DFT results

tetragonal ZrSiO4 (I4_1/amd), P interstitial defect (P_i) by DD-RSH-CAM => distance from the P atom to its nearest neighbour, O (charge +3) 1.57 Å, distance from the P atom to its nearest neighbour, O (charge -1) 1.85 Å, distance from the P atom to its nearest neighbour, Si (charge -3) 2.15 Å, distance from the P atom to its nearest neighbour, Si (charge -5) 2.17 Å